First-principles data

Task: estimate the HSE06 result for an O vacancy with 2 N in place of 2 O beside it near the interface of monoclinic HfO2(001) on amorphous SiO2 (0.7 Å inside the m-HfO$_2$ layer, measured from interface 1) (remark: one site in one model; a metastable level; this method missed its lab check).
Answer: transition level above valence band of monoclinic HfO2 (+1/0) 2.05 eV